DFT results

- antiperovskite La3SnC: DFT-r2SCAN reflectance at 450 nm 45 %, reflectance at 550 nm 42 %, reflectance at 633 nm 41 %, reflectance at 650 nm 41 %
- Ca3Ag7Zn4 (C2/m, no. 12): DFT-r2SCAN reflectance at 450 nm 75 %, reflectance at 550 nm 78 %, reflectance at 633 nm 80 %, reflectance at 650 nm 80 %